Simulation summary

1. orthorhombic La2Al4Sn3Si (Amm2): DFT-PBEsol (remark: doubtful: the cell and its end members may not have kept one structure) mixing enthalpy with respect to I4/mmm LaAl2Si2 and I4/mmm LaAl2Sn2 9.435 meV per atom
2. orthorhombic LaAl2SnSi (Cmcm): mBEEF (remark: doubtful: the cell and its end members may not have kept one structure) mixing enthalpy with respect to I4/mmm LaAl2Si2 and I4/mmm LaAl2Sn2 28.63 meV per atom